Calculated properties

crystal; symmetry; system; theory; remark; calculated band gap [eV]; observed
Na5CuAs2 (sodium copper arsenide); #12; -; DFT-HSE06; -; 1.0; -
SnHgSe2 (tin mercury selenide); #160; -; HSE06@PBE; -; 0.6; -
K2TlCl3 (potassium thallium chloride); #71; -; N12-SX; -; 5.0; -
Fe2Sc4Si3Ge; #8; -; HISS; -; 0.0; -
Mo-Pt-Ni compound MoPtNi2; #139; -; DFT-HSE06; -; 0.0; -
Mg-Rh-Au compound Mg4RhAu; #10; -; MVS; -; 0.0; -
rock-salt HgS; #225; -; WC; -; 0.0; HgS (α (trigonal)): band gap = 2.0 eV
Ni3C (nickel carbide); #182; (11-20) surface, 11.3 Å thick layer; HISS; -; 0.0; -
SrSn2Se3 (strontium tin selenide); -; slab model of the (010) surface, roughly 11 angstroms thick, using the ordered phase's crystallographic axes, outermost selenium atoms replaced by tellurium; DFT-HSE06; -; 1.1; -
CoTeMoO6; #18; nanosheet, 1 ML; DFT-HSE06; not the ground state; 3.4; -
BaTeI; #71; -; HSE12; -; 2.0; -
RbAgO2; Pmmm; -; DD-r2SCANH; doubtful: the step to a band edge, which was taken from another method's bands, may not hold here; 2.8; -
Ag2FeCuAs2O8; #81; -; DFT-HSE06; doubtful: it relaxed to a cell whose proportions differ from the given one's by over 8%; 1.6; -
Cd2Zn2Se3Te; #160; (11-20) surface, 10.5 Å thick layer; HISS+SOC; -; 2.3; -
Mn-Fe compound Mn2Fe; #15; (001) surface, 7.8 Å thick layer; vdW-DF-cx; -; 0.0; -
TlIn4I5; Immm; (100) surface, 4.8 Å film; DFT-HSE06; -; 3.3; -